Simulation summary

We ran GGA-PBE on Ge substituting for Al (next to 3 Ag and 9 Al) in CoAg2Al5 (P-3m1) (1 in 20) and found that its lattice constant a is 2.877 angstrom, its c lattice constant is 17.58 angstrom, its avg. dopant–NN distance (12 neighbors) is 2.899 angstrom and its change in cell volume per atom is 0.518 %. We ran GGA-PBEsol on Al₃CoIrPt (P4mm, no. 99) and found that its lattice constant a is 2.867 angstrom, its c lattice constant is 9.518 angstrom, its ρ_calc is 11.19 g/cm^3, its nearest-neighbor distance averaged over all atoms is 2.539 angstrom and its shortest nearest-neighbor distance is 2.462 angstrom. We ran r²SCAN on calcium at the barium position in Ba₂O₆RuZr (P4/mmm, no. 123) (1-in-8 replacement) and found that its lattice constant a is 4.103 angstrom, its c lattice constant is 8.203 angstrom and its change in cell volume per atom is -0.769 %. When silver at the indium position (site 2 of 2) in Au₂CdInSn (P6̄m2, no. 187) (25% Ag doping) is calculated with GGA-PBEsol, the lattice constant a is 4.425 angstrom, the c lattice constant is 13.12 angstrom, the avg. dopant–NN distance (6 neighbors) is 2.874 angstrom and the change in cell volume per atom is -0.393 %. When GeO₆Si₂ (C2, no. 5) is calculated with GGA-PBE, the lattice constant a is 8.804 angstrom, the b-axis length is 5.005 angstrom, the c lattice constant is 5.575 angstrom, the ρ_calc is 3.039 g/cm^3, the nearest-neighbor distance averaged over all atoms is 1.645 angstrom and the mean Ge–neighbor distance (4 nearest neighbors) is 1.753 angstrom. When zinc at the gallium position in AlAs₃Ga₂ (Imm2, no. 44) (1-in-10 replacement) is calculated with GGA-PBE, the lattice constant a is 4.050 angstrom, the b-axis length is 12.16 angstrom, the c lattice constant is 5.745 angstrom, the avg. dopant–NN distance (4 neighbors) is 2.468 angstrom and the change in cell volume per atom is -0.217 %. We ran DFT-LDA on silicon at the gallium position (6-fold site) in AlGa₃Mg₂O₈ (Imm2, no. 44) (1-in-6 replacement) and found that its lattice constant a is 5.781 angstrom, its b-axis length is 5.807 angstrom, its c lattice constant is 8.097 angstrom, its avg. dopant–NN distance (6 neighbors) is 1.824 angstrom and its change in cell volume per atom is 0.078 %. When nitrogen at the oxygen position in BaMgO₆SrTe (F4̄3m, no. 216) (8.33% N doping) is calculated with GGA-PBEsol, the lattice constant a is 8.045 angstrom, the avg. dopant–NN distance (2 neighbors) is 2.052 angstrom and the change in cell volume per atom is 1.115 %. When Al₂GaInN₄ (Cm, no. 8) is calculated with GGA-PBE, the lattice constant a is 11.95 angstrom, the b-axis length is 3.253 angstrom, the c lattice constant is 5.660 angstrom, the ρ_calc is 5.020 g/cm^3, the nearest-neighbor distance averaged over all atoms is 1.944 angstrom and the angle β between the conventional lattice vectors a and c is 117.7 °. We ran PBE+D3(BJ) on ZrCl3 (P63/mcm) and found that its lattice constant a is 6.337 angstrom and its c lattice constant is 6.008 angstrom. As measured, it has a = 6.384, c = 6.134 Å (β). We ran GGA-PBEsol on nitrogen at the carbon position (next to 1 Al and 3 V) in AlC₂V (P6₃mc, no. 186) (6.25% N doping) and found that its lattice constant a is 3.297 angstrom, its c lattice constant is 9.761 angstrom, its avg. dopant–NN distance (4 neighbors) is 1.956 angstrom and its change in cell volume per atom is -0.751 %. We ran GGA-PBEsol on Pb₄SSe₂Te (Pmmm, no. 47) and found that its lattice constant a is 4.323 angstrom, its b-axis length is 6.179 angstrom, its c lattice constant is 8.671 angstrom, its ρ_calc is 8.218 g/cm^3, its nearest-neighbor distance averaged over all atoms is 3.017 angstrom and its mean Pb–neighbor distance (6 nearest neighbors) is 3.072 angstrom. When ordered W₀.₇₅Mo₀.₂₅ (R3̄m, no. 166) is calculated with GGA-PBE, the lattice constant a is 8.985 angstrom, the c lattice constant is 2.760 angstrom, the ρ_calc is 16.72 g/cm^3, the nearest-neighbor distance averaged over all atoms is 2.752 angstrom and the shortest nearest-neighbor distance is 2.752 angstrom. When Ti5Ga4 (P63/mcm) is calculated with r²SCAN, the lattice constant a is 7.822 angstrom and the c lattice constant is 5.394 angstrom. Experimentally, it has a = 7.861, c = 5.452 Å (Ti5Ga4 type). When magnesium at the aluminum position in ordered In₀.₅Al₀.₅N (P3m1, no. 156) (1-in-9 replacement) is calculated with r²SCAN, the lattice constant a is 3.319 angstrom, the c lattice constant is 5.476 angstrom, the avg. dopant–NN distance (4 neighbors) is 2.121 angstrom and the change in cell volume per atom is 0.982 %. We ran GGA-PBE on fluorine at the oxygen position (next to 1 Mg and 3 Zn) in ordered Mg₀.₅Zn₀.₅O (P3m1, no. 156) (5.56% F doping) and found that its lattice constant a is 3.315 angstrom, its c lattice constant is 5.249 angstrom, its avg. dopant–NN distance (4 neighbors) is 2.208 angstrom and its change in cell volume per atom is 2.002 %. We ran PBE+D3(BJ) on MoS₃SeW (Pm, no. 6) and found that its lattice constant a is 5.507 angstrom, its b-axis length is 3.183 angstrom and its c lattice constant is 12.32 angstrom. When C₂SiTa₄Zn (P6̄m2, no. 187) is calculated with GGA-PBEsol, the lattice constant a is 3.148 angstrom and the c lattice constant is 12.88 angstrom. We ran GGA-PBE on Sb substituting for Si in alpha-cristobalite SiO2 (P41212) (25% Sb) and found that its lattice constant a is 5.105 angstrom, its c lattice constant is 7.761 angstrom, its avg. dopant–NN distance (4 neighbors) is 2.007 angstrom and its change in cell volume per atom is 9.303 %. When Sb substituting for Pb (next to 4 S and 2 Te) in Pb6S3SeTe2 (P2/m) (1 in 12) is calculated with GGA-PBE, the lattice constant a is 7.623 angstrom, the b-axis length is 4.426 angstrom, the c lattice constant is 10.78 angstrom, the avg. dopant–NN distance (6 neighbors) is 2.938 angstrom and the change in cell volume per atom is -0.120 %. When chromium at the tin position in PtSe₄Sn (P3̄m1, no. 164) (1-in-4 replacement) is calculated with rev-vdW-DF2, the lattice constant a is 3.815 angstrom, the c lattice constant is 10.64 angstrom, the avg. dopant–NN distance (6 neighbors) is 2.541 angstrom and the change in cell volume per atom is -4.034 %. We ran GGA-PBEsol on Pb₄S₄SnTe (Cm, no. 8) and found that its lattice constant a is 7.321 angstrom, its b-axis length is 4.227 angstrom and its c lattice constant is 17.40 angstrom. We ran GGA-PBEsol on nickel at the titanium position in Ba₂O₆TiZr (Fm3̄m, no. 225) (1-in-4 replacement) and found that its lattice constant a is 8.129 angstrom, its avg. dopant–NN distance (6 neighbors) is 1.943 angstrom and its change in cell volume per atom is -1.335 %. We ran GGA-PBE on Pb₃SSeTe (P3m1, no. 156) and found that its lattice constant a is 4.427 angstrom and its c lattice constant is 10.85 angstrom.